Simulation summary

When [LaCl(OH)(H2O)7]+ in aqueous media (capped square antiprismatic, singlet) is calculated with ωB97M-V/SMD//B3LYP-D4 with no outer waters, the bond order between lanthanum and chlorine from Wiberg analysis is 0.42, the La–OH Wiberg bond index is 0.43, the smallest La–O(water) Wiberg bond index (WBI) is 0.17 and the largest La–O(water) Wiberg bond index is 0.25.